TiTaNbC3 [I4mm], (110) surface, 6.7 Å film; DFT (LDA) (remark: doubtful: it includes the strain energy of another functional's geometry); surface energy 2.02 J m-2